monoclinic hafnium(IV) oxide (space group P2$_1$/c), (Al$_\text{Hf}$ + Cu$_\text{i}$) complex, charge +1, spin 1/2, about C1 symmetry, nucleus: O with 1 Cu at 1.90 Å, 1 Al at 2.13 Å and 2 Hf at 2.18 to 2.25 Å, 1.9 Å from the atom with the most spin / r²SCAN on HSE06 geometries (remark: in a test radical the isotropic part was over 25% off the all-electron value) / ¹⁷O hyperfine coupling (A$_{xx}$ + A$_{yy}$ + A$_{zz}$)/3: -36.0 MHz / A$_{dip}$(¹⁷O) (A∥ = A$_{iso}$ + 2A_dip): -20.0 MHz